Formula; Symmetry; Theory; Result
NaSiO(OH)3; R-3, #148; r²SCAN+rVV10; "min ω_opt(Γ) 125 cm⁻¹; highest zone-centre vibrational frequency including the LO shift 3084 cm⁻¹"
gadolinium niobium carbide GdNb15C16; Im-3m, #229; r2SCAN; theoretical energy band gap 0.0 eV